Compound  Space group  System  Functional  Remark  Result
tetragonal LuScNb₂Si₂ (lutetium scandium niobium silicide)  P4mm, tetragonal  -  DFT (r2SCAN)  -  density of states within about 0.4 eV of the Fermi level 0.715 states/eV per atom; energy of mixing from ScNbSi and LuNbSi in the P4/nmm structure 2.954 meV/atom
monoclinic Au₃Ag₂CuIn₂ intermetallic  Cm, monoclinic  (010)-oriented surface, 7.5 Å thick film  DFT-PBEsol  -  computed band gap 0.00 eV
tetragonal SrCaTi₂N₄ (strontium calcium titanium nitride)  P4mm, tetragonal  S_N (site 3 of 3), 1 of 16 replaced  DFT (r2SCAN)  -  lattice constant c 7.609 Å; mean distance from the doped site to its 4 nearest neighbours 2.377 Å; change in volume per atom 3.639 %
B2 RuAl  Pm3̄m, cubic  Lu_Ru, 1 of 16 replaced  rev-vdW-DF2  -  density of states within about 0.4 eV of the Fermi level 0.752 states/eV per atom
RuNi4Al5  P4/mmm  (110) surface, 4.1 Å film  r2SCAN+rVV10  -  work function 4.89 eV
orthorhombic Fe₃Ni₂Pt₄ intermetallic  Imm2, orthorhombic  -  PET-OMat-S (machine-learned potential)  -  transverse speed of sound in a polycrystal 2.278 km/s; elastic Debye temperature 318.6 K
monoclinic CuSnBiSe₃ (copper tin bismuth selenide)  P2₁/m, monoclinic  (001)-oriented surface, 8.8 Å thick film  DFT (r2SCAN)  -  electron affinity 3.82 eV
trigonal Sc₃Au₂Cu intermetallic  P3̄m1, trigonal  -  TM  doubtful: it includes the strain energy of another functional's geometry  formation energy -0.55 eV per atom
FePd2Au  P4/mmm  neutral Fe vacancy, 32-atom cell  HISS  -  net spin moment of the cell 29.43 μB; largest spin moment on one atom 3.806 μB
tetragonal YHfCu₄ intermetallic  P4/mmm, tetragonal  (110)-oriented surface, 9.4 Å thick film  hybrid DFT (HSE06)  doubtful: it includes the strain energy of another functional's geometry  surface energy 1.29 J/m²
tetragonal K₂WCl₄Br₂  I4/m, tetragonal  V_Cl⁰, relative to the pure elements, supercell of 36 atoms  DFT (r2SCAN)  -  formation energy 2.88 eV
VPd2Cu  -  (110) film, about 8 Å thick, with Au for the outermost Cu  SG4  -  work function 4.80 eV
orthorhombic TaNb₃N₄ (tantalum niobium nitride)  Imm2, orthorhombic  -  revTPSS  doubtful: it includes the strain energy of another functional's geometry  formation energy -1.24 eV per atom
MoCo3  Pmmn  (001) surface, 8.8 Å film  DFT-PBEsol  -  magnetic moment 0.39 μB per atom
monoclinic Ti₂Pt₃S₅Se₅  Cm, monoclinic  nanosheet, thickness 1 layer  r2SCAN+D3(BJ)  -  mean distance to the nearest neighbour 2.420 Å; height between the outermost atoms 3.358 Å; lattice constant a 3.563 Å; lattice constant b 15.18 Å
RbKZrCl6  I-4  -  SCAN+rVV10  -  volume 27.7 Å³ per atom
tetragonal PbSe₂ (lead selenide)  I4/mcm, tetragonal  -  hybrid DFT (HSE06)  -  computed band gap 0.24 eV
Ba2Si  Pnma  (001) surface, 14.9 Å film  WC  -  electron affinity 1.91 eV
tetragonal ThRh₂B₂C  I4/mmm, tetragonal  N_B, 1 of 10 replaced  DFT (r2SCAN)  -  lattice constant a 3.855 Å; lattice constant c 10.22 Å; mean distance from the doped site to its nearest neighbour 1.347 Å; change in volume per atom -0.482 %
monoclinic Y₂ZnAuAl₄ intermetallic  Pm, monoclinic  -  PET-MAD-S 1.6 (machine-learned potential)  -  volume 19.2 Å³ per atom
trigonal MgHgZnSe₃ (magnesium mercury zinc selenide)  P3m1, trigonal  -  MVS  -  computed widest gap near the Fermi level 1.693 eV; computed gap between filled and empty levels 1.693 eV
orthorhombic SnGeTe₂  Fdd2, orthorhombic  (100)-oriented surface, 15.1 Å thick film  DFT (r2SCAN)  -  ionization energy 4.58 eV
monoclinic YRu₂CP  C2/c, monoclinic  -  BEEF-vdW  -  density of states within about 0.4 eV of the Fermi level 0.370 states/eV per atom
Pt2CuZn  P4/mmm  neutral Zn-on-Pt antisite, 32-atom cell  OFR2  -  density of states within about 0.4 eV of the Fermi level 0.446 states/eV per atom
Co3PtNi2  P3m1  (11-20) surface, 6.4 Å film  hybrid DFT (HSE06)  -  magnetic moment 1.41 μB per atom
SrAuGa2Sn  Imm2  -  DFT (LDA)  -  density of states within about 0.2 eV of the Fermi level 0.316 states/eV per atom
tetragonal Mn₂AlB₂ (manganese aluminum boride)  P4/mbm, tetragonal  Ti_Mn, 1 of 12 replaced  PBEsol+DMFT  -  largest lasting moment of a d shell in the paramagnet 0.601 μB; largest instantaneous moment of a d shell 1.881 μB
trigonal Tl₂TcF₆ (thallium technetium fluoride)  P3̄m1, trigonal  -  LAK  doubtful: the average over energy may be far from the value at the Fermi level itself, and can even change the other way  density of states within about 0.4 eV of the Fermi level 0.927 states/eV per atom
monoclinic Pb₅SSe₂Te₂  C2/m, monoclinic  (010)-oriented surface, 8.8 Å thick film  hybrid DFT (HSE06)  -  electron affinity 3.39 eV
rhombohedral LaPdCuZn intermetallic  R3m, rhombohedral  Al_Zn, 1 of 8 replaced  DFT (r2SCAN)  -  density of states within about 0.4 eV of the Fermi level 0.585 states/eV per atom
rhombohedral OsTlO₃ (osmium thallium oxide)  R3̄, rhombohedral  -  hybrid DFT (HSE06)  -  computed band gap 0.27 eV
Ti₅TaCo₆ intermetallic  -  thin (010)-oriented layer, slab thickness ca. 12 Å, Miller indices {110} referred to the underlying cubic lattice  DFT-PBEsol  -  work function 4.16 eV